Task: estimate the HISS result for a Si vacancy near the SiO2/relaxed Si0.25Ge0.75(001) interface (site with 2 O and 2 Si neighbors in amorphous SiO2, 0.2 Å away from interface 1) (remark: one site in one model; the defect moves or rebonds away from this site; includes a wider rearrangement of the stack; not converged with the cell's size; the same calculation in HSE06 missed its lab check).
Answer: ε(0/-2) − E_VBM, Si0.25Ge0.75 0.91 eV